Simulation summary

| crystal | space group | theory | remark | E_f [eV/atom] |
|---|---|---|---|---|
| trigonal Nb₁₀Pb₇ | P3̄1m | TM | - | 0.23 |
| trigonal Mo₂CrRuN₄ | P3̄m1 | r2SCAN+rVV10 | - | -0.32 |
| Sc2AlSi2 | Immm | MACE-MPA-0 (machine-learned potential) | - | -0.68 |
| monoclinic RbNaCu₄Cl₄I₂ | Pm | SG4 | - | -0.81 |
| monoclinic In₄NP₂As | C2 | r2SCAN | - | -0.22 |
| orthorhombic PbSnTe₂ | Amm2 | TPSS | doubtful: it includes the strain energy of another functional's geometry | -0.33 |
| cubic MgBe₃Po₄ | P4̄3m | LAK | doubtful: it includes the strain energy of another functional's geometry | -0.10 |
| Nb2RuIrO8 | Imm2 | TPSS | doubtful: it includes the strain energy of another functional's geometry | -1.83 |